DFT (LDA) predicts that a (10-10) surface slab of Ag1 Ge1 Sc1 (slab thickness of about 8 Å, indexed in the ordered cell, Ag atoms nearest the surface replaced with Cd) has a density of states within about 0.2 eV of the Fermi level of 0.703 states/eV per atom.

DFT-PBE gives the (10-10) face of Hf1 N3 Ti2 (space group No. 164) (10.7 Å thick film) a work function of 4.08 eV.

As measured, Hg3 Li1 (P63/mmc) has a formation enthalpy of -113 kJ/mol, or -0.2928 eV/atom. DFT-PBEsol gives Hg3 Li1 (space group No. 194) (remark: doubtful: it includes the strain energy of another functional's geometry) a formation energy of -0.24 eV per atom.

PET-MAD-S 1.6 (machine-learned potential) gives Hf substituting for Ti (Hf(Ti)) in Cu1 Sb1 Ti1 (space group No. 194) (on 1 of 12 sublattice sites) a substitution energy of 0.02 eV.

As measured, bulk ZrN (NaCl type, Fm-3m) has a band gap of 0 eV (a metal, no gap). optB88-vdW gives the (0 0 1) face of rock-salt zirconium nitride (9.2 Å thick film) a calculated band gap of 0.00 eV.

PBE+rVV10L gives S4 Sn3 Te4 Ti1 (space group No. 160) a density of states within about 0.4 eV of the Fermi level of 0.408 states/eV per atom.

DFT-r2SCAN predicts that Be2 Nb1 Si2 Y1 (space group No. 164) has a density of states within about 0.2 eV of the Fermi level of 0.197 states/eV per atom.

DFT-PBEsol gives Ni1 Pt1 Si2 (space group No. 26) a lattice constant a of 3.451 Å, a lattice constant b of 5.777 Å, a lattice constant c of 5.348 Å, a density of 9.655 g/cm³, a mean distance to the nearest neighbour of 2.318 Å and a shortest distance between two atoms of 2.295 Å.

WC predicts that the (001) surface of ScHf4N5 (space group I4/m) (9.0 Å film) has a work function of 1.89 eV.

DFT-PBE gives the (11-20) face of C2 Hf1 Si1 (space group No. 160) (9.9 Å thick film) an ionization potential of 3.71 eV.

DFT-PBEsol predicts that BaPbHfZrO6 (space group Pmmm) has a formation energy of -3.01 eV per atom.

DFT-PBEsol gives the (0 1 0) face of In3 P1 Sb2 (space group No. 44) (20.1 Å thick film) an ionization potential of 4.55 eV.

DFT-r2SCAN gives neutral antisite Ir on the vanadium sublattice (Ir(V)) in Ir3 V1 (space group No. 139) (32-atom supercell, Ir-rich conditions) a formation energy of 0.00 eV.

SevenNet-l3i5 (machine-learned potential) predicts that the (11-20) face of Ba1 Bi1 Cd2 Sb1 (space group No. 156) (9.9 Å thick film) has a surface energy of 0.29 J/m².

PET-OMAD-S (machine-learned potential) predicts that the (1 1 0) face of CsCl-type cesium iodide (space group No. 221) (9.9 Å thick film) has a surface energy of 0.11 J/m².

DFT-r2SCAN predicts that the (0 1 0) face of In1 N3 Sc1 Y1 (space group No. 44) (9.5 Å thick film) has an electron affinity of 2.29 eV.

DFT (LDA) gives Bi2GaSbTe6 (space group Cm) a volume of 32.2 Å³ per atom.

rSCAN gives a neutral Ga monovacancy (V(Ga)) (4-fold site) in C1 Ga2 S1 (space group No. 156) (+2% biaxial strain in the (0001) plane of the ordered structure, 36-atom supercell, referenced to the pure elements) (remark: doubtful: it includes the strain energy of another functional's geometry) a formation energy of 3.23 eV.

DFT-PBEsol predicts that Fe substituting for Mn in rutile MnF2 (space group P42/mnm) (1 in 8) has a lattice constant a of 4.832 Å, a lattice constant c of 3.271 Å, a mean distance from the doped site to its 6 nearest neighbours of 2.076 Å and a change in volume per atom of -1.022 %.

DFT-r2SCAN gives the (1 0 0) face of Al1 As1 Ga2 Sb2 (space group No. 44) (4.3 Å thick film) a mean distance to the nearest neighbour of 2.512 Å, a distance between the film's outermost nuclei of 3.639 Å and a shortest distance between two atoms of 2.387 Å.

DFT-PBEsol gives a neutral Sb monovacancy (V(Sb)) in CuPt-type GaAs0.5Sb0.5 (periodic cell with 28 atoms) (remark: doubtful) a density of states within about 0.4 eV of the Fermi level of 0.139 states/eV per atom.

DFT-PBEsol predicts that Ge2 N4 Sn1 (space group No. 122) (remark: doubtful) has a static dielectric constant of 16.8.

r2SCAN+D3(BJ) gives the (1 1 0) face of AlSb (aluminum antimonide) (11.0 Å thick film) a surface energy of 0.79 J/m².

PBE+D3(BJ) predicts that a two-dimensional crystal of trigonal antimony triiodide (1L nanosheet) has an electron affinity of 3.89 eV.